{"formula": "MgLu2Ga", "sg": "Fm-3m", "case": "(110) surface, 10.0 Å film", "xc": "PBEsol", "mean distance to the nearest neighbour [Å]": 3.012, "distance between the film's outermost nuclei [Å]": 8.746, "shortest distance between two atoms [Å]": 2.942}
{"formula": "ZrCo6Ge6", "sg": "P6/mmm", "case": "(10-11) surface, 7.6 Å film", "xc": "PBE", "mean distance to the nearest neighbour [Å]": 2.419, "distance between the film's outermost nuclei [Å]": 6.459, "shortest distance between two atoms [Å]": 2.313}
{"formula": "SnGeO4", "sg": "P21/c", "case": "(001) surface, 4.9 Å film", "xc": "PBEsol", "mean distance to the nearest neighbour [Å]": 1.850, "distance between the film's outermost nuclei [Å]": 4.344, "shortest distance between two atoms [Å]": 1.775}
{"formula": "BAs", "case": "(110)-oriented film, ca. 14 Å thick, outermost arsenic exchanged for antimony", "xc": "PBEsol", "mean distance to the nearest neighbour [Å]": 2.057, "height between the outermost atoms [Å]": 12.72, "distance from a replaced site to the nearest atom of the rest of the film [Å]": 2.182}